First-principles data

Within RPBE on r2SCAN+rVV10 geometries, one Na atom on free-standing graphene with a six-atom hole (one ring) (remark: the same calculation in r2SCAN+rVV10 missed its lab check) is found to have a depth of the deepest binding site below the free-atom energy (positive if bound) of 3.09 eV and a ΔE_min (ref. adatom on pristine sheet) of -2.65 eV.

Within r2SCAN+rVV10, one platinum atom on free-standing monolayer 1H-WSe₂ with one tungsten vacancy (remark: this method missed its lab check) is found to have a depth of the deepest binding site below the free-atom energy (positive if bound) of 8.11 eV, a transition-state energy for penetration relative to the free atom of -7.98 eV, an energy relative to bulk Pt at its deepest site of -2.00 eV, a transition-state energy for passing through the sheet, relative to bulk Pt of -1.87 eV, a ΔE_min (ref. adatom on pristine sheet) of -5.43 eV and an energy of the penetration transition state referenced to the adatom on the pristine sheet of -5.30 eV.

Within HSE06+rVV10 on r2SCAN+rVV10 geometries, Rh adatom on free-standing graphene with a divacancy having 4 edge C atoms substituted by O (remark: the same calculation in r2SCAN+rVV10 missed its lab check) is found to have a depth of the deepest binding site below the free-atom energy (positive if bound) of 1.69 eV, a transition-state energy for penetration relative to the free atom of 0.30 eV, a ΔE_min (ref. adatom on pristine sheet) of -0.42 eV and an energy of the penetration transition state referenced to the adatom on the pristine sheet of 1.57 eV.

one W atom on free-standing monolayer 1H-MoS2 with a 21.8° tilt boundary of pentagons and heptagons, with Mo-Mo bonds was studied in rev-vdW-DF2 on r2SCAN+rVV10 geometries (remark: the same calculation in r2SCAN+rVV10 missed its lab check), where its depth of the deepest binding site below the free-atom energy (positive if bound) equals 6.87 eV, its transition-state energy for penetration relative to the free atom equals -6.33 eV, its ΔE_min (ref. adatom on pristine sheet) equals -4.73 eV and its energy of the penetration transition state referenced to the adatom on the pristine sheet equals -4.19 eV.

Within RPBE on r2SCAN+rVV10 geometries, W adatom on free-standing graphene with a divacancy (remark: the same calculation in r2SCAN+rVV10 missed its lab check) is found to have a depth of the deepest binding site below the free-atom energy (positive if bound) of 7.19 eV, a transition-state energy for penetration relative to the free atom of -5.46 eV, a ΔE_min (ref. adatom on pristine sheet) of -7.13 eV and an energy of the penetration transition state referenced to the adatom on the pristine sheet of -5.41 eV.

one platinum atom on free-standing monolayer 1H-TaS₂ with one tantalum vacancy was studied in RPBE on rev-vdW-DF2 geometries (remark: the same calculation in r2SCAN+rVV10 missed its lab check), where its depth of the deepest binding site below the free-atom energy (positive if bound) equals 7.78 eV, its transition-state energy for penetration relative to the free atom equals -7.44 eV, its ΔE_min (ref. adatom on pristine sheet) equals -4.70 eV and its energy of the penetration transition state referenced to the adatom on the pristine sheet equals -4.36 eV.

Within rev-vdW-DF2 on r2SCAN+rVV10 geometries, single Ca atom on defective monolayer h-BN (free-standing, 4-atom vacancy: one N and its three first neighbours) (remark: the same calculation in r2SCAN+rVV10 missed its lab check) is found to have a depth of the deepest binding site below the free-atom energy (positive if bound) of 7.98 eV and a ΔE_min (ref. adatom on pristine sheet) of -7.77 eV.

The substitutional-interstitial Al-H pair (Al on the Cu site) in Cu (space group Fm3̄m, no. 225) (supercell of 108 sites, pair distance 4.00 Å, 1 shared host neighbour, H with 6 neighbouring Cu) was studied in r2SCAN meta-GGA (remark: not checked against measurements), where its binding energy Eb (positive values indicate an attractive interaction) equals 0.003 eV.

single Cu atom on a pristine 2D GaSe sheet, one monolayer thick and freestanding was studied in r2SCAN+rVV10 (remark: this method missed its lab check), where its depth of the deepest binding site below the free-atom energy (positive if bound) equals 1.84 eV, its transition-state energy for penetration relative to the free atom equals -0.83 eV, its energy relative to bulk Cu at its deepest site equals 2.30 eV and its transition-state energy for passing through the sheet, relative to bulk Cu equals 3.31 eV.

single palladium atom on free-standing graphene with a divacancy whose 4 rim atoms alternate N, O, N, ... was studied in RPBE on r2SCAN+rVV10 geometries (remark: the same calculation in r2SCAN+rVV10 missed its lab check), where its depth of the deepest binding site below the free-atom energy (positive if bound) equals 0.28 eV and its ΔE_min (ref. adatom on pristine sheet) equals 0.38 eV.

single Ti atom on freestanding 1T-ZrS₂ monolayer with one S vacancy in the top S layer was studied in RPBE on r2SCAN+rVV10 geometries (remark: the same calculation in r2SCAN+rVV10 missed its lab check; a lower state that displaces an atom of the sheet isn't counted; a site away from the opening is lower), where its depth of the deepest binding site below the free-atom energy (positive if bound) equals 4.63 eV and its ΔE_min (ref. adatom on pristine sheet) equals -0.04 eV.

isolated V atom on substrate-free 1H-MoSe₂ single layer with a through-thickness Se divacancy, one Se atom missing from each face at the same lateral site was studied in rev-vdW-DF2 on r2SCAN+rVV10 geometries (remark: the same calculation in r2SCAN+rVV10 missed its lab check), where its depth of the deepest binding site below the free-atom energy (positive if bound) equals 4.13 eV, its transition-state energy for penetration relative to the free atom equals -2.77 eV, its ΔE_min (ref. adatom on pristine sheet) equals -1.97 eV and its energy of the penetration transition state referenced to the adatom on the pristine sheet equals -0.61 eV.